Task: estimate the HSE06 result for Mn at the Ga position in gallium(III) nitride (GaN) (charge -1, spin 5/2, about C3v symmetry, nucleus: Mn with 4 N at 2.07 to 2.08 Å, part of the defect and with the most spin) (remark: transition-metal guests' couplings missed their lab check; the orbital term is left out, and may be large).
Answer: A_iso(⁵⁵Mn) -108 MHz and dipolar part T of the ⁵⁵Mn hyperfine interaction (A∥ = a_iso + 2T) 0.18 MHz

Task: estimate the PBEsol on HSE06 geometries result for a substitutional Mn dopant in silicon (Si) (charge -2, spin 5/2, about Td symmetry, nucleus: Mn with 4 Si at 2.43 to 2.44 Å, part of the defect and with the most spin) (remark: transition-metal guests' couplings missed their lab check; the orbital term is left out, and may be large).
Answer: A_iso(⁵⁵Mn) -26.0 MHz and dipolar part T of the ⁵⁵Mn hyperfine interaction (A∥ = a_iso + 2T) 0.00 MHz